When GeSe in C2/m is calculated with r2SCAN with independent particles and HSE06's gap, the polarization anisotropy of the absorption onset is 0.17 eV, the electronic contribution to the relative permittivity at the independent-particle level is 8.74, the theoretical maximum solar cell efficiency for a film 500 nm thick is 12.7 % and the abs. coeff. (589 nm) is 8.39 per μm.